Simulation summary

Within PET-OMat-S+D3(BJ) (machine-learned potential), AgGaP2S6 in C2 is found to have a lowest ω_opt(Γ) (< 0 if imaginary) of 26.70 1/cm.
CoTi5 in P6_3/mmc was studied in MEAM (force field) (remark: doubtful: it relaxed to a cell whose proportions differ from the given one's by over 8%), where its lowest ω_opt(Γ) (< 0 if imaginary) equals 77.85 1/cm.
CGe4Si5 in Cm was studied in PET-MAD-S 1.6 (machine-learned potential), where its lowest ω_opt(Γ) (< 0 if imaginary) equals 91.32 1/cm.
Within DFT-PBEsol, FHfS2Tl in P2_1/m is found to have a lowest ω_opt(Γ) (< 0 if imaginary) of 28.50 1/cm.
Within DFT-PBEsol, GaMnV in I4mm is found to have a lowest ω_opt(Γ) (< 0 if imaginary) of 185.5 1/cm.
Ti2NbGe6 in C222 was studied in PET-OMAD-S (machine-learned potential), where its lowest ω_opt(Γ) (< 0 if imaginary) equals 93.74 1/cm.
Ge4LaSr in I-4m2 was studied in DFT-PBEsol, where its lowest ω_opt(Γ) (< 0 if imaginary) equals 39.91 1/cm.
Within DFT-r2SCAN, As2TiZr in P-3m1 is found to have a lowest ω_opt(Γ) (< 0 if imaginary) of 104.2 1/cm.
Ga2LaSc2 in I4/mmm was studied in DFT-PBEsol, where its lowest ω_opt(Γ) (< 0 if imaginary) equals 107.2 1/cm.
CHf3N4Zr2 in I4/mmm was studied in PET-OMAD-S (machine-learned potential), where its lowest ω_opt(Γ) (< 0 if imaginary) equals 84.34 1/cm.
Within DFT-PBEsol, SSeTeZn3 in Imm2 is found to have a lowest ω_opt(Γ) (< 0 if imaginary) of 55.27 1/cm.
TlNbOF4 in C2 was studied in DFT-PBEsol, where its lowest ω_opt(Γ) (< 0 if imaginary) equals 21.22 1/cm.